Computed values

SrHfCl6 [No. 148] by r2SCAN+rVV10 → ab-plane effective electron mass 2.9 m₀, effective electron mass in the c direction 3.9 m₀
BaYZn3CoO7 [No. 36] by r2SCAN+U → per-atom electron population of the occupied Co(3d) states 6.8, centroid of the occupied Co 3d PDOS (E_VBM = 0) -4.59 eV, per-atom electron population of the occupied O(2p) states 5.2, centroid of the occupied O 2p PDOS (E_VBM = 0) -2.56 eV
Ca8RhIn2 [C2/m] by r²SCAN → nearest-neighbour Ca–Rh distance 2.89 Å, nearest-neighbour Ca–In distance 3.22 Å
CaPd2Zn10 [No. 69] by r²SCAN → per-atom electron population of the occupied Pd(4d) states 9.6, band center ε_4d − E_F of occupied Pd states -3.39 eV, per-atom electron population of the occupied Zn(3d) states 10, band center ε_3d − E_F of occupied Zn states -7.60 eV
Ac2MgFeO6 [C2/m] by r2SCAN+U → nearest-neighbour Fe–O distance 1.87 Å, nearest-neighbour Mg–O distance 2.02 Å, nearest-neighbour Ac–O distance 2.54 Å
Fr2RuF6 [No. 164] by r²SCAN → heat of formation -2.58 eV atom⁻¹
Cu4SnP10 [No. 160] by r²SCAN → elastic stiffness C11 145 GPa, elastic stiffness C12 23.4 GPa, elastic stiffness C13 18.6 GPa, elastic stiffness C33 188 GPa, elastic stiffness C44 55.0 GPa, elastic stiffness C14 17.9 GPa
SrAl2H2 [P-3m1] by r²SCAN → volume-normalized absorption cross section of a small nanosphere in water (400–700 nm) 11 μm²/μm³, volume-normalized absorption cross section of a small nanosphere in water (700–1350 nm) 2.1 μm²/μm³
SrNiZn2Ga [P4/mmm] by r²SCAN → principal component of the electric field gradient at the gallium site -15.3 ×10²¹ V/m², EFG asymmetry parameter η at the Ga site 0.00, magnitude of the Ga quadrupole coupling constant 63.1 MHz, highest Ga NQR frequency 31.5 MHz
Zr5AuSb3 [No. 193] by r²SCAN → average interband contribution to Im(ε) in the 800–2500 nm range 38
Y5AuGa2 [No. 140] by r²SCAN → per-atom electron population of the occupied Y(4d) states 2.0, band center ε_4d − E_F of occupied Y states -1.57 eV, per-atom electron population of the occupied Au(5d) states 9.5, band center ε_5d − E_F of occupied Au states -4.79 eV, per-atom electron population of the occupied Ga(4s) states 1.1, band center ε_4s − E_F of occupied Ga states -6.36 eV
Hf3IrAl3Si2 [P-62m] by r²SCAN → worst-axis resistivity scaling figure of merit ρ_0 × λ 31.2 ×10⁻¹⁶ Ω m²
BaPtZn2 [Cmcm] by r²SCAN → Bader volume averaged over Ba sites 28.4 Å3, Bader volume averaged over Pt sites 26.3 Å3, Bader volume averaged over Zn sites 19.4 Å3
La2PdPt4Si3 [No. 115] by r²SCAN → imaginary part of the interband dielectric function at 3 eV 10, imaginary part of the interband dielectric function at 5 eV 8.6
BaNiSnGe2 [No. 107] by r²SCAN → DOS at E_F with SOC 0.39 per eV per atom
MgNiRh2N [P4/mmm] by r²SCAN → Bader volume averaged over Mg sites 5.4 Å3, Bader volume averaged over Ni sites 12.1 Å3, Bader volume averaged over Rh sites 18.4 Å3, Bader volume averaged over N sites 7.4 Å3
C4H6CdClN2O4P [No. 2] by r2SCAN+rVV10 → elastic stiffness C45 -2.2 GPa, elastic stiffness C46 4.8 GPa, elastic stiffness C56 -2.0 GPa
Mg2FeIr5Si2 [P4/mbm], 193Ir Mössbauer spectrum by r²SCAN → average isomer shift relative to Ir metal -0.23 mm/s
Hf2ON2 [No. 1] by r²SCAN → ΔE_hull 0.0 meV per atom, cohesive energy (E_coh) 7.50 eV atom⁻¹, mass density 10.49 g/cm³, SOC-corrected formation energy -2.464 eV atom⁻¹
Zr2Al3Si2 [No. 12] by r²SCAN → Bader volume averaged over Zr sites 15.2 Å3, Bader volume averaged over Al sites 13.4 Å3, Bader volume averaged over Si sites 23.1 Å3
SmIr2Ge2 [P4/nmm] by r²SCAN → incompressibility 173 GPa
K2PdI2Br2 [No. 25] by r2SCAN+rVV10 → heat of formation -1.18 eV atom⁻¹
ScAgZnSn [No. 47] by r²SCAN → shear modulus of elasticity 40.4 GPa, modulus of elasticity 104 GPa, Poisson's ratio 0.29, mass density 7.29 g/cm³, bulk modulus −V(∂P/∂V) 82.2 GPa, A^U 0.29
YSc3 [No. 44] by r²SCAN → elastic stiffness C44 30.6 GPa, elastic stiffness C55 29.6 GPa, elastic stiffness C66 32.0 GPa
ZrPd6Au [P4/mmm] by r²SCAN → Bader volume averaged over Zr sites 12.3 Å3, Bader volume averaged over Pd sites 16.1 Å3, Bader volume averaged over Au sites 17.6 Å3
CaAg7Ga5 [No. 44] by r²SCAN → imaginary part of the interband dielectric function at 3 eV 8.4, imaginary part of the interband dielectric function at 5 eV 4.3
Dy2CuGe6 [No. 38] by r²SCAN → imaginary part of the interband dielectric function at 3 eV 16, imaginary part of the interband dielectric function at 5 eV 8.6
Pb3AlF9·H2O [P-1] by r2SCAN with spin–orbit coupling → valence-band spin splitting Δ_v 0.00 meV, linear-in-k valence-band spin-splitting parameter 0.00 eV Å, spin splitting of the conduction band 0.00 meV, spin-splitting strength α in the conduction band 0.00 eV Å
Y2CoCdC [P4/mmm] by r²SCAN → worst-axis resistivity scaling figure of merit ρ_0 × λ 23.7 ×10⁻¹⁶ Ω m²
nitryl fluoride (NO2F) [No. 14] by r2SCAN+rVV10 → electron effective mass m_e* along the b direction 3.1 m₀, a-axis electron effective mass 3.9 m₀
TaPd5Ag2 [No. 139] by r²SCAN → volume-normalized absorption cross section of a small nanosphere in water (400–700 nm) 9.9 μm²/μm³, volume-normalized absorption cross section of a small nanosphere in water (700–1350 nm) 3.3 μm²/μm³
AuTeCl7 [No. 2] by r2SCAN+rVV10 shifted to the HSE06 gap → RI at 589 nm (vibration direction 11° from b) 2.00, refractive index at 589 nm nearly normal to the ab plane 2.19, n (λ = 589 nm, E at 10° to a) 2.40